## LaNaOSe in P4/nmm
DD-RSH-CAM+SOC results
calculated direct gap E_g,dir: 4.176 eV

## Cu4TiTe2S2 in Fmm2
PET-OMAD-S (machine-learned potential) results
formation energy from the elements: -0.41 eV atom⁻¹

## YAgZrS4 in Imma
r²SCAN results
volume per atom: 23.7 A^3/atom

## MgCd3Ge2O8 in R-3m
PBEsol results
c13: 120.0 GPa
c33: 262.6 GPa
c44: 54.43 GPa
Poisson's ratio (Hill): 0.340
v_L (polycrystal): 6.051 km/s
polycrystalline transverse sound velocity: 2.978 km/s

## CsK2Ag2H5 in C2/m
PBEsol results
electronic DOS in a window of about ±0.2 eV centered on the Fermi energy: 0.123 states/eV per atom

## W2SnSe3S2Te in Cm
rVV10 results
volume per atom: 23.9 A^3/atom

## TlSbF4 in C2, same cell size and shape as TlAsF4
r²SCAN results
remark: without LO-TO splitting
highest phonon wavenumber at q = 0 (without LO–TO splitting): 512 1/cm

## FrYSe2 in R-3m, uniaxial strain ∥ [11-20]: -0.8%
PET-MAD-S 1.6 (machine-learned potential) results
volume per atom: 33.8 A^3/atom

## InGaAs2 in Cm
PBEsol results
lowest Γ-point phonon frequency excluding acoustic modes (imaginary reported as negative): 38.74 1/cm

## Na2In2OSe3 in C2
HSE06 results
bulk modulus B_0: 32 GPa

## AlNbO4 (aluminium niobate) in I-4m2, initial space group Imm2
HSE06 results
calculated bandgap: 3.07 eV

## InAl3P2Sb2 in R3m
PET-OMat-S (machine-learned potential) results
c44: 27.14 GPa
Poisson's ratio (Hill): 0.267
estimated Vickers hardness (empirical correlation): 4.670 GPa
v_L (polycrystal): 4.997 km/s
polycrystalline transverse sound velocity: 2.818 km/s
θ_D from the mean sound velocity: 312.2 K

## YRu2SiP in I4mm, on the lattice of YFe2SiP
PBEsol results
remark: without LO-TO splitting
highest phonon wavenumber at q = 0 (without LO–TO splitting): 522 1/cm

## RbHS (rubidium hydrogen sulfide) in Cmcm, under a pressure of 3 GPa, initially in the Ama2 phase
r²SCAN results
volume per atom: 21.6 A^3/atom

## NbMnTe4 in P2/m, same cell size and shape as IrMnTe4
r2SCAN+SOC results
electronic DOS in a window of about ±0.2 eV centered on the Fermi energy: 0.389 states/eV per atom
maximum spin magnetic moment on a single atom: 3.764 Bohr magnetons
maximum absolute site-resolved orbital moment m_orb: 0.047 Bohr magnetons

## EuOH in R-3m
PBEsol results
unit-cell edge length a: 3.817 Å
lattice parameter c: 18.80 Å
mass per unit volume: 7.097 g/cm^3
mean nearest-neighbour distance: 2.300 Å
distance from oxygen to the closest atom in its first coordination shell: 2.269 Å
longest O bond length in the first coordination shell: 2.343 Å